| compound | symmetry | functional | calculated TASK lowest direct band gap minus fundamental band gap [eV] |
|---|---|---|---|
| MgGa$_{2}$GeN$_{4}$ | I-4 | TASK | 0.00 |
| ordered In$_{1.5}$Al$_{0.5}$O$_{3}$ | R3 | TASK | 0.10 |
| CsZnCl$_{3}$ | C2/m | TASK | 0.00 |
| SrCa2P2 | P-3m1 | TASK | 0.30 |
| Cd$_{2}$GeS$_{4}$ | I-42m | TASK | 0.15 |
| InSe$_{3}$ | P1 | TASK | 0.07 |
| Ag$_{2}$CdSiSeS$_{3}$ | Pmn2$_{1}$ | TASK | 0.00 |
| Cu$_{2}$AlBS$_{4}$ | I-4 | TASK | 0.00 |